Compound & Space group & measured & Theory & Result \\
\hline
trigonal CeMnI$_6$ & P$\bar{3}$1m & - & r²SCAN+U+rVV10 & site-averaged Mn spin moment (incl. induced contributions) 5 Bohr magnetons \\
Cl6Na2U & P42/mnm & - & r²SCAN+U shifted to the HSE06 gap & threshold energy for direct absorption of 1 per micrometer 4.56 eV; computed absorption onset energy minus bandgap 1.41 eV; threshold energy for direct absorption of 10 per micrometer 5.55 eV; direct contribution to the absorption coefficient at 589 nm 0.00 per μm; theoretical maximum power conversion efficiency of a 0.5 μm thick solar cell from direct absorption 0.3 % \\
orthorhombic MgScGaO$_4$ & Imma & - & r2SCAN & 2p orbital population per O atom (occupied states) 5.1; occupied O 2p band center relative to the valence band maximum -1.92 eV \\
hexagonal Tl$_5$Pb$_3$Br$_{12}$ & P$\bar{6}$2m & - & r²SCAN+rVV10 & formation energy from the elements -0.93 eV per atom \\
orthorhombic Sc$_2$ZrFe$_4$Si$_4$ & Immm & - & r2SCAN & Sc-3d N(E$_F$) per eV per Sc atom 0.50; Zr-4d N(E$_F$) per eV per Zr atom 0.52; Fe-3d N(E$_F$) per eV per Fe atom 0.74; Si-3p N(E$_F$) per eV per Si atom 0.12 \\
MnPtIrO6 & P-31c & - & r²SCAN+U & O quadrupolar coupling constant C$_Q$ (absolute value) 6.32 MHz; highest O NQR frequency 1.84 MHz \\
icosahedral boron arsenide (B$_6$As) & - & Debye temperature 940 K (boron carbide type, rhombohedral, from elastic constants, from sound velocities) & r2SCAN & Pugh ratio (K/G) 1.04; P-wave velocity V$_P$ 11.0 km/s; sound velocity v$_T$ (shear mode) 7.15 km/s; Debye sound velocity v$_D$ 7.84 km/s; Θ$_D$ 1113 K; amorphous limit of the lattice thermal conductivity 3.2 W/(m K) \\
NbMo8 & I4/mmm & - & r2SCAN & interband contribution to ε$_2$ at 3 eV 23; interband contribution to ε$_2$ at 5 eV 20 \\